Calculated properties

When niobium tantalum vanadium nitride (Nb3TaVN5) [#8] is calculated with rev-vdW-DF2 (remark: doubtful: it includes the strain energy of another functional's geometry), the mixing energy relative to Nb3V2N5 and Nb3Ta2N5 in the Cm structure is 7.038 meV per atom.